Calculations on L12-ordered CuAu₃ ([111] axis strained uniaxially by -1.5%) with DFT-PBEsol yield a lowest q = 0 optical phonon frequency ν_opt (minus sign if imaginary) of 84.62 1/cm. With DFT-PBEsol, we obtain for Zn₃Ca₂Se₅ (R3m) a lowest q = 0 optical phonon frequency ν_opt (minus sign if imaginary) of -27.13 1/cm, a mean clamped-ion dielectric constant of 6.038 and a static refractive index n(0) averaged over directions of 2.457. Calculations on Ag2HgGeTe4 (I-4) (+1.5% biaxial strain in the (001) plane) with DFT-PBEsol yield a lowest q = 0 optical phonon frequency ν_opt (minus sign if imaginary) of 22.75 1/cm. With DFT (r2SCAN), we obtain for Cs₂O₈IBr (I4̄m2) (under biaxial strain of +1.5% in the (001) plane, other dimensions fixed) a lowest q = 0 optical phonon frequency ν_opt (minus sign if imaginary) of -37.52 1/cm, a mean clamped-ion dielectric constant of 2.404, a static refractive index n(0) averaged over directions of 1.550 and a birefringence n_∥ − n_⊥ relative to the optic axis of -0.005. Calculations on HgCdSe₂ (Cm) (under biaxial strain of +1.5% in the (001) plane) with DFT (r2SCAN) yield a lowest q = 0 optical phonon frequency ν_opt (minus sign if imaginary) of 20.44 1/cm. With GAM, we obtain for Ga₃InPAs₃ (R3m) ([11̄00] axis strained uniaxially by +3%) a lowest q = 0 optical phonon frequency ν_opt (minus sign if imaginary) of 42.26 1/cm. Calculations on FeCu2Ga4 (I4/mmm) (-3% biaxial strain in the (100) plane) with DFT-PBEsol yield a lowest q = 0 optical phonon frequency ν_opt (minus sign if imaginary) of 51.15 1/cm. With PET-OMat-S (machine-learned potential), we obtain for α-tin (under biaxial strain of +0.5% in the (110) plane) a lowest q = 0 optical phonon frequency ν_opt (minus sign if imaginary) of 175.3 1/cm. Calculations on hexagonal close-packed ruthenium metal ([11̄00] axis strained uniaxially by +2%) with rev-vdW-DF2 (remark: doubtful: the k-mesh, or the interpolation on it, may be too coarse) yield a lowest q = 0 optical phonon frequency ν_opt (minus sign if imaginary) of 191.4 1/cm. With DFT-PBEsol, we obtain for AlMg₄ (Immm) a lowest q = 0 optical phonon frequency ν_opt (minus sign if imaginary) of 95.40 1/cm. With hybrid DFT (HSE06), we obtain for Ni₄Pt₃Co (P4/mmm) (remark: doubtful: it relaxed to a cell whose proportions differ from the given one's by over 8%) a lowest q = 0 optical phonon frequency ν_opt (minus sign if imaginary) of -282.1 1/cm. With DFT (r2SCAN), we obtain for tetrarooseveltite (bismuth(III) arsenate) a lowest q = 0 optical phonon frequency ν_opt (minus sign if imaginary) of 77.30 1/cm.